r2SCAN+rVV10 run on NbSe3 (No. 11), at 300 K finished: frequency below which phonons contribute 50% of κ_L = 38 1/cm, frequency below which phonons contribute 90% of κ_L = 132 1/cm
r2SCAN+rVV10 run on BaY2S4 (No. 62), at 600 K finished: a-axis lattice thermal conductivity of a single 100 nm grain = 1.1 W/mK, b-axis κ_ph within one 100 nm crystallite = 2.1 W/mK, c-axis lattice thermal conductivity of a single 100 nm grain = 1.1 W/mK